Calculated properties

Crystal  Space group  System  Theory  Remark  Result
cubic Mo  Im-3m, no. 229  Mn-Mn pair (Mn on Mo's site), 108-site supercell, 4.48 Å apart, on lattice sites 4.46 Å apart, sharing 2 host neighbours, parallel moments  r²SCAN  the functionals find different magnetic states; this functional magnetizes the host in some of these cells, perhaps spuriously  μ(Mn) 3.44 Bohr magnetons
orthorhombic Mo2C  Pbcn, no. 60  interstitial Mn (Mn_{i}) diffusion, axes a < c < b  RPBE on r2SCAN geometries  -  local magnetic moment on Mn in the most stable configuration 1.05 Bohr magnetons